With r2SCAN, we obtain for Zn₃HgTe₄(010) (Pmn2₁, #31) a surface formation energy of 0.21 J/m2.
With r2SCAN, we obtain for FeGd₃O₆(110) (Cmc2₁, #36) a surface formation energy of 1.04 J/m2.